Calculated properties

[B3LYP] rhombohedral La7Ag8RhO16 (lanthanum silver rhodium oxide) [R-3m, #166]: density ρ = 5.95 g/cc, signed distance to the hull of all other phases (positive above) = 60 meV/atom
[r2SCAN+rVV10] PrCuGe2 [Cmcm], (131) surface: WF = 4.00 eV
[DFT (r2SCAN)] tau-boride Hf2Ni21B6: density ρ = 9.55 g/cc, signed distance to the hull of all other phases (positive above) = -14 meV/atom, E_coh = 5.47 eV per atom, D(E_F) = 0.65 per eV per atom
[DFT (r2SCAN)] CuMg2InS4 [Pmn21]: net magnetic moment μ = 0.00 Bohr magnetons per atom
[DFT (r2SCAN)] high quartz (silica), neutral vacancy on the Si sublattice, under silicon-rich conditions: formation energy = 15.51 eV
[DFT (r2SCAN)] orthorhombic RaRu2Ge2 (radium ruthenium germanide) [Fddd, #70]: formation energy from the elements = -0.46 eV per atom
[DFT (r2SCAN)] rhombohedral intermetallic V4W3Al [R3m, #160]: net magnetic moment μ = 0.01 Bohr magnetons per atom
[DFT (r2SCAN)] tetragonal Ni4Si (nickel silicide) [I4/m, #87]: density ρ = 8.39 g/cc, signed distance to the hull of all other phases (positive above) = 58 meV/atom, E_coh = 4.93 eV per atom, D(E_F) = 0.88 per eV per atom
[the study of a defect in HSE06 (with r2SCAN+rVV10's lattice and size correction)] Sc2Te3 [Fddd], interstitial Al: HSE06-calculated depth ΔE of the deepest defect level from the closer of E_c and E_v = 0.29 eV
[DFT (r2SCAN)] NaHf4N5 [Immm]: formation energy from the elements = -1.76 eV per atom
[r2SCANh] monoclinic Be16Si16As31P [C2, #5]: theoretical E_gap with SO coupling = 1.67 eV, density ρ = 4.08 g/cc, signed distance to the hull of all other phases (positive above) = 1 meV/atom
[the RPA on formation and cohesion (on r2SCAN's orbitals)] CaCu5 [P6/mmm]: RPA formation energy = -0.10 eV per atom, RPA atomization energy per atom = 3.07 eV per atom
[r2SCAN+rVV10] hexagonal TlSc3N2 (thallium scandium nitride) [P6_3/mmc, #194], (10-12) facet: WF = 3.22 eV
[hybrid DFT (HSE06)] orthorhombic Ba2PtO3 (barium platinum oxide) [Immm, #71]: theoretical smallest direct gap = 1.93 eV, theoretical E_gap with SO coupling = 1.71 eV
[r2SCAN+rVV10] Zr4GaP [P4/mcc], (111) surface: surface formation energy = 2.12 J m⁻²
[r2SCAN+rVV10] LaNdTe3 [Pnma]: volume = 33.3 Å3/atom